DFT results

When a neutral S interstitial in Hg2STe in P63mc (32-atom cell, from the pure elements) is calculated with DFT (r2SCAN), the ΔEf is 2.06 eV. We ran DFT (LDA) on tetragonal HfZrSiGeO8 in No. 82 (remark: doubtful: it includes the strain energy of another functional's geometry) and found that its energy of mixing ΔE_mix (reference states: HfZrGe2O8 and HfZrSi2O8, both in space group I-4) is 6.466 meV per atom.